Calculated properties

compound  space group  system  functional  remark  result
In4P3As  I212121  Ge substituting for As, 1 in 4  GGA-PBEsol  doubtful  total magnetization of the cell 0.250 μB; highest spin moment of any atom 0.054 μB
rhombohedral Be₃CdZn₃S₇ (beryllium cadmium zinc sulfide)  R3m, #160  neutral Zn vacancy (V_Zn) (site 2 of 3), 42-atom cell  GGA-PBEsol  doubtful: the moment doesn't fit the electron count, so bands are partly filled on this k-mesh  total magnetization of the cell 0.752 μB; highest spin moment of any atom 0.192 μB
tetragonal Pd₆InSb (palladium indium antimonide)  P4/mmm, #123  neutral antisite In on the Sb sublattice (In_Sb), 32-atom cell  r2SCAN meta-GGA  -  average displacement of first-nearest-neighbor atoms away from the defect site 0.009 Å; maximum host-atom displacement 0.044 Å
BaPbAl4O8  Pm  -  r2SCAN meta-GGA  -  formation energy -3.1 eV per atom
(101)-oriented tetragonal Ti-Co-Al compound Ti₅Co₄Al surface  P4/mmm, #123  8.5 Å film  GGA-PBEsol  -  magnetization M 0.3 μB per atom
(001)-oriented tetragonal Mn-Ir compound MnIr₄ surface  I4/m, #87  5.7 Å film  HSE06 hybrid DFT  not the ground state  density of states within about 0.2 eV of the Fermi energy 0.705 states/eV per atom; spin polarization P close to the Fermi level 11.71 %; highest spin moment of any atom 4.444 μB
monoclinic Sr-Ca-Zn compound SrCa₂Zn₂  C2/m, #12  Na dopant on a Sr site (Na_Sr), 1 in 5  PET-MAD-S 1.6 (machine-learned potential)  -  substitution energy 0.3 eV
rhombohedral HfTiN₂ (hafnium titanium nitride)  R3̄m, #166  Se dopant on a N site (Se_N), 1 in 14  SevenNet-0 (machine-learned potential)  -  substitution energy 3.6 eV